First-principles data

Task: estimate the rev-vdW-DF2//r2SCAN+rVV10 result for the reaction O-VCl3* + NH3 → O-VCl2(NH2)* + HCl (co-reactant's ligand exchange; following O-H* + VCl4 → O-VCl3* + HCl; the grafted V is bonded to one O and one OH of the surface) on low-cristobalite SiO2(101) with 4.9 single silanol groups per square nanometre (slab model with a 1.63 nm² lateral cell) (remark: not checked against measurements).
Answer: adsorption energy before reaction (negative if bound) -1.26 eV, reaction energy (from the separated reactants to the separated products) 0.52 eV, reaction energy (from the separated reactants to the separated products, at the best site found) 0.29 eV, reaction energy (from the separated reactants to the adsorbed products, before desorption) 0.27 eV and desorption energy of the gaseous product 0.24 eV

Q: What does r2SCAN+rVV10 give for the reaction O-H* + AlCl3 → O-AlCl2* + HCl (first ligand exchange) on chlorinated α-Al2O3(0001), with 5.1 terminal Cl and 5.1 bridging OH per nm² (1.37 nm² cell) (remark: not checked against measurements)?
A: The adsorption energy before reaction (negative if bound) is -0.75 eV, the reaction energy (from the separated reactants to the separated products) is -0.18 eV, the reaction energy (from the separated reactants to the adsorbed products, before desorption) is -0.32 eV and the desorption energy of the gaseous product is 0.14 eV.

Q: What does HSE06-D3(BJ)//r2SCAN+rVV10 give for the etch step Cl(g) → Cl (on its neighbour Si), with the surface's Si-Si parted (the first reaction of Cl• near the C-Si back bond of (*Si)2CCl2; once the site has reacted with 1 Cl2; C in place of the reacting Si atom) on dimer-reconstructed Si(100)-(2×1) surface with each dimer atom capped by one Cl (periodic surface cell, 1.18 nm² in area) (remark: not checked against measurements; includes the strain of a crowded layer; without the halogen atom's spin-orbit coupling)?
A: The adsorption energy before reaction (negative if bound) is -0.29 eV.

Task: estimate the RPBE//r2SCAN+rVV10 result for the etch step SF6(g) → F (on 1 Si) + SF5 (on 1 N and 1 Si) (SF6 breaking its S-F bond) on β-Si3N4(0001) (clean surface) (simulation box with 1.50 nm² in-plane area) (remark: not checked against measurements; the surface is metastable, as it has a lower form).
Answer: adsorption energy before reaction (negative if bound) 0.14 eV and reaction energy (from the separated reactants to the product) -2.80 eV

Q: What does RPBE//r2SCAN+rVV10 give for the reaction H2O(g) → OH* + H* (dissociative adsorption; OH goes to the In atom and H to the N atom) at two top atoms that face each other across a trough (bare In and bare N) on clean InN (10-10) facet (slab model with a 1.61 nm² lateral cell) (remark: not checked against measurements)?
A: The adsorption energy before reaction (negative if bound) is -0.39 eV and the reaction energy (from the separated reactants to the product) is -1.53 eV.

Q: What does RPBE//r2SCAN+rVV10 give for the reaction B(CH3)3(g) → B(CH3)2* + CH3* (dissociative adsorption) at the two atoms of one dimer (bare C and bare C) on otherwise H-saturated diamond(001)-2×1 slab (slab model with a 1.01 nm² lateral cell) (remark: not checked against measurements)?
A: The adsorption energy before reaction (negative if bound) is 0.27 eV and the reaction energy (from the separated reactants to the product) is -0.65 eV.

Q: What does r2SCAN+rVV10 give for the reaction O-H* + Ta(NMe2)5 → O-Ta(NMe2)4* + HNMe2 (first ligand exchange) on OH/H-terminated Ge(100)-(2×1), one of each per dimer, with all OH groups on the same side of the dimer row (slab model with a 1.28 nm² lateral cell) (remark: not checked against measurements)?
A: The adsorption energy before reaction (negative if bound) is -1.04 eV, the reaction energy (from the separated reactants to the separated products) is -1.28 eV, the reaction energy (from the separated reactants to the separated products, at the best site found) is -1.52 eV, the reaction energy (from the separated reactants to the adsorbed products, before desorption) is -2.30 eV and the desorption energy of the gaseous product is 1.02 eV.

Task: estimate the r2SCAN+rVV10 result for the reaction SiH3Cl(g) → SiH2Cl* + H* (dissociative adsorption) at neighbouring atoms of two dimers in one row (bare Ge and bare Ge) on clean Si(001)-(2×1) surface (slab model with a 2.36 nm² lateral cell) (remark: not checked against measurements).
Answer: adsorption energy before reaction (negative if bound) -0.47 eV

Q: What does RPBE//r2SCAN+rVV10 give for the ligand transfer F* + SiCl2(CH3)2 → Cl* + SiFCl(CH3)2, which hands Cl to a top Ga atom (originally bonded to 3 N and 3 F) on GaN(0001):F (3 F per 4 top Ga) (periodic surface cell, 1.40 nm² in area) (remark: not checked against measurements; other bonds change too; the polar slab has an unscreened field)?
A: The adsorption energy before reaction (negative if bound) is -0.14 eV, the reaction energy (from the separated reactants to the separated products) is -0.46 eV, the reaction energy (from the separated reactants to the adsorbed products, before desorption) is -0.69 eV and the desorption energy of the gaseous product is 0.22 eV.

Task: estimate the r2SCAN+rVV10 result for the etch step (*Si)3CH + Cl(g) → (*Si)3C• + HCl(g) (Cl• taking H) on 4H-SiC(000-1) slab whose top C atoms each carry one H (periodic surface cell, 0.98 nm² in area) (remark: not checked against measurements; on the hexagonally stacked one of this polytype's two terraces; the gas has taken charge in one state, which semilocal DFT tends to put too low; without the halogen atom's spin-orbit coupling).
Answer: adsorption energy before reaction (negative if bound) -1.16 eV